Simulation summary

crystal; symmetry; method; remark; result; expt.
Re₂NiO₆; P4₂/mnm; DFT (r2SCAN); -; "largest atomic moment 1.40 μB; size of the spin polarisation at Fermi level 13 %"; -
MnCa₂SbO₆; P2₁/c; DFT-PBE; -; "largest atomic moment 3.09 μB; magnetisation 0.00 T; size of the spin polarisation at Fermi level 0.0 %; lead of parallel spins over the best other order -14 meV per magnetic atom"; -
samarium ferrite; R3c; DFT (r2SCAN); 4f moments left out; "largest atomic moment 3.77 μB; magnetisation 0.00 T; lead of parallel spins over the best other order -315 meV per magnetic atom"; SmFeO3 (orthorhombically distorted perovskite, Pnma): saturation magnetisation 0.00839 T
AlMnIr₂; P4/mmm; DFT (r2SCAN); -; "largest atomic moment 3.84 μB; magnetisation 0.00 T; size of the spin polarisation at Fermi level 0.0 %; lead of parallel spins over the best other order -63 meV per magnetic atom"; -
ordered Zr₀.₅Ti₀.₅Al; P4/mmm; DFT (r2SCAN); the magnetic order is undecided; "largest atomic moment 0.12 μB; magnetisation 0.03 T; size of the spin polarisation at Fermi level 13 %; lead of parallel spins over the best other order 0.0 meV per magnetic atom"; -
PdNiMn₂; I4/mmm; DFT (r2SCAN); -; "largest atomic moment 3.90 μB; magnetisation 0.00 T; size of the spin polarisation at Fermi level 0.0 %; lead of parallel spins over the best other order -98.2 meV per magnetic atom"; -
Cr₃FeS₆; R3̄; DFT (r2SCAN); -; "largest atomic moment 3.72 μB; magnetisation 0.27 T; lead of parallel spins over the best other order -57 meV per magnetic atom"; -
patrónite (vanadium tetrasulphide); -; r2SCAN+rVV10; -; "largest atomic moment 0.96 μB; magnetisation 0.00 T; lead of parallel spins over the best other order -117 meV per magnetic atom"; -
CoAgCs₃O₄; Immm; DFT (r2SCAN); -; "largest atomic moment 2.90 μB; magnetisation 0.00 T; lead of parallel spins over the best other order -29 meV per magnetic atom"; -
Na3AgFe2O6; C2/m; r2SCAN+U; -; "largest atomic moment 4.03 μB; magnetisation 0.00 T; lead of parallel spins over the best other order -2 meV per magnetic atom"; -
lanthanum cobaltate; Cm; r2SCAN+U; -; "largest atomic moment 2.77 μB; magnetisation 0.00 T; lead of parallel spins over the best other order -33 meV per magnetic atom"; LaCoO3 (phase not stated): saturation moment per atom 0.12 μB (10 K, tensile-strained epitaxial film on LSAT(110), magnetization curve)
Ga₄CoCuS₈; C2; DFT (r2SCAN); -; "largest atomic moment 2.08 μB; magnetisation 0.08 T; size of the spin polarisation at Fermi level 82 %; lead of parallel spins over the best other order 22 meV per magnetic atom"; -
Au₃PdCr; Cmcm; DFT (r2SCAN); -; "largest atomic moment 3.48 μB; magnetisation 0.00 T; size of the spin polarisation at Fermi level 0.0 %; lead of parallel spins over the best other order -376 meV per magnetic atom"; -
AgK₂F₆; C2/m; r2SCANh; -; "largest atomic moment 0.39 μB; magnetisation 0.00 T; lead of parallel spins over the best other order -3 meV per magnetic atom"; -
EuSc3O5; Cmcm; DFT (r2SCAN); -; "largest atomic moment 6.62 μB; magnetisation 0.00 T; size of the spin polarisation at Fermi level 0.0 %; lead of parallel spins over the best other order -2 meV per magnetic atom"; -
Fe₂ZrHfH₆; Amm2; DFT (r2SCAN); -; "largest atomic moment 1.16 μB; magnetisation 0.00 T; size of the spin polarisation at Fermi level 0.0 %; lead of parallel spins over the best other order -55 meV per magnetic atom"; -